First-principles data

formula, space group, case, functional, remark, total reaction energy per atom removed [eV]
bulk solid InF3, R-3c, etch reaction InF3(s) + 2 iPrOH(g) → InF(OiPr)2(g) + 2 HF(g), RPBE//r²SCAN+rVV10, only r2SCAN+rVV10 has a lab check's verdict, 2.62